bcc sodium, r2SCAN structure
functional: HSE06
ballistic conductance per area (across the (001) plane): 0.526 ×10¹⁵ S/m²
ballistic conductance per area (across the (110) plane): 0.525 ×10¹⁵ S/m²
ballistic conductance per area (across the (111) plane): 0.526 ×10¹⁵ S/m²

product complex of the gas-phase ligand exchange Ir(acac)(cod) + BH3 → IrH(cod) + BH2OC(CH3)(CHC(CH3)(O)), singlet; acac: acetylacetonate, cod: 1,5-cyclooctadiene
functional: ωB97X-D3(BJ)
entropy at 298 K and 1 bar relative to the separated reactants: -188.9 J/(mol K)
Ir-B distance (additional bond between the two reactants): 2.65 Å
Ir-B Mayer bond order (additional bond between the two reactants): 0.17
Ir-H distance (additional bond between the two reactants): 1.70 Å
Ir-H Mayer bond order (additional bond between the two reactants): 0.48
total Hirshfeld charge on the first reactant's atoms: 0.03 e

elementary step *WOCl₄ + *SiH₃ → *WOCl₃ + *SiH₃Cl on the W(110) surface
functional: harmonic transition-state theory on optB88-vdW//rev-vdW-DF2
remark: the same calculation in rev-vdW-DF2 missed its lab check on barriers
log10 of the forward rate constant in s⁻¹ (200 °C, per site at unit coverages): 5.4
log10 of the forward rate constant in s⁻¹ (300 °C, per site at unit coverages): 6.7
log10 of the forward rate constant in s⁻¹ (400 °C, per site at unit coverages): 7.6
log10 of the backward rate constant in s⁻¹ (300 °C, per site at unit coverages): 2.8

asymmetric 50.1° grain boundary (2 -3 0)/(-2 8 -7) (Σ39) in L12 Al3Sc
functional: r²SCAN
radius of the largest interstitial hole, to the nearest nucleus: 2.41 Å

elementary step AlH(CH₃)₂F* + TiF₃* → Al(CH₃)₂F* + TiHF₃* on Al-terminated Al₃Ti(110)
functional: harmonic transition-state theory on optB88-vdW//rev-vdW-DF2
remark: the same calculation in rev-vdW-DF2 missed its lab check on barriers
log10 of the forward rate constant in s⁻¹ (200 °C, per site at unit coverages): 9.9
log10 of the forward rate constant in s⁻¹ (300 °C, per site at unit coverages): 10.4
log10 of the forward rate constant in s⁻¹ (400 °C, per site at unit coverages): 10.7
log10 of the backward rate constant in s⁻¹ (300 °C, per site at unit coverages): 7.6

perovskite compound LaScO₃, (111) film at 0% biaxial strain, space group Pnma
functional: r2SCAN+rVV10
remark: not checked against measurements; functionals give different space groups
strain energy relative to the stress-free cell: 3.4 meV per formula unit
mean in-plane stress (positive if tensile): 1.0 GPa

asymmetric [111] tilt grain boundary in fcc Rh with misorientation angle 8.9° and boundary planes (0 1 1̄)/(1 5 6̄)
functional: LAK + Landauer transport
remark: the same calculation in r2SCAN missed its lab check; a lower structure may exist
specific resistance: 0.169 fΩ m²
mean electron reflection probability (incident from the (0 1 -1) grain): 27.9 %
mean electron reflection probability (incident from the (1 5 -6) grain): 28.7 %
Landauer conductance per area: 1.679 ×10¹⁵ S/m²

BN (space group F-43m), interstitial F
functional: r²SCAN
remark: the spin is unsure; a lower state may be missing
unpaired electrons (charge +1): 0.0
unpaired electrons (charge 0): 1
unpaired electrons (charge -1): 0.0
local moment on the F atom (charge 0, in its PAW sphere): 0.13 μB